Calculated properties

Crystal & Method & Interfacial energy σ [J/m²] \\
\hline
PtSn$_{4}$/AlGaAs$_{2}$ (110) contact & DFT (r2SCAN) & 0.67 \\
MoN/ZnO (10$\bar{1}$0) contact & DFT (r2SCAN) & 0.25 \\
PtSn$_{4}$/β-Ga$_{2}$O$_{3}$ (001) contact & DFT (r2SCAN) & 1.02 \\
MoN/Cd$_{2}$SeTe (110) contact & DFT (r2SCAN) & 0.76 \\
TaN on CdS(10-10) & DFT (r2SCAN) & 0.22 \\
PtSn2 on InAlAs2(001) & DFT (r2SCAN) & 0.94 \\
Co$_{2}$Si/Si (110) contact, with interfacial Cl & DFT (r2SCAN) & 0.55 \\
Sc/CdZnTe$_{2}$ (001) contact & DFT (r2SCAN) & -1.36 \\
Au$_{2}$Pb/InAlP$_{2}$ (001) contact & DFT (r2SCAN) & 0.50 \\
MoN/Si (111) contact & DFT (r2SCAN) & -0.82 \\
Yb/CdS (10$\bar{1}$0) contact & DFT (r2SCAN) & -4.25 \\
EuSi2 on ZnSe(001) & DFT (r2SCAN) & -0.63 \\